Calculated properties

| compound | space group | system | method | theoretical bandgap energy [eV] |
|---|---|---|---|---|
| Pd₂CuAl (100) | I4/mmm | 8.0 Å film | PBEsol | 0.00 |
| Sc2PdSi2 | - | (100) film, about 13 Å thick (on the ordered crystal's own axes), with Lu for the outermost Sc | HISS | 0.00 |
| Ti₅NbTa₂C₆ | Amm2 | - | HSEsol | 0.00 |
| Co₂Ni | I4₁/amd | - | HSE06 | 0.00 |
| BaAu2Ga2 | I4/mmm | (100) surface, 6.8 Å film | PBEsol | 0.00 |
| CaThI₆ | C2/m | freestanding sheet, 1 layer | r²SCAN | 3.28 |
| BaFe₂Se₄ (100) | I4/m | 7.7 Å film | PBEsol+DMFT | 0.00 |
| MgHfAs₂ | - | (112̄0) thin film, about 8 Å thick (on the ordered crystal's own axes), with P for the outermost As | HSE06 | 0.50 |